[rev-vdW-DF2] Mo in place of one Ti atom 4.0 Å below the Al-terminated Al3Ti(110) surface: height of Mo above the clean surface's top atoms = -4.05 Å, displacement of Mo from the lattice site = 0.02 Å, distance from Mo to the nearest Al = 2.67 Å, Bader charge of Mo = -1.44 e, largest displacement of a host atom = 0.08 Å
[rev-vdW-DF2] Ti(0001) with one top-layer Ti atom replaced by Mo (remark: magnetic, but relaxed without spin): height of Mo above the clean surface's top atoms = -0.50 Å, displacement of Mo from the lattice site = 0.50 Å, distance from Mo to the nearest Ti = 2.51 Å, Bader charge of Mo = -1.58 e, largest displacement of a host atom = 0.17 Å
[rev-vdW-DF2] substitutional Mo at the Ir site 0.6 Å below the Si-terminated IrSi(011) surface, axes b < a < c: height of Mo above the clean surface's top atoms = -0.22 Å, displacement of Mo from the lattice site = 0.39 Å, distance from Mo to the nearest Si = 2.41 Å, distance from Mo to the nearest Ir = 2.61 Å, Bader charge of Mo = 0.38 e, largest displacement of a host atom = 0.29 Å
[rev-vdW-DF2] Mo in place of one Si atom 2.7 Å below the Si-terminated hexagonal MoSi2(10-11) surface: height of Mo above the clean surface's top atoms = -2.64 Å, displacement of Mo from the lattice site = 0.13 Å, distance from Mo to the nearest Mo = 2.56 Å, distance from Mo to the nearest Si = 2.67 Å, Bader charge of Mo = 0.27 e, largest displacement of a host atom = 0.20 Å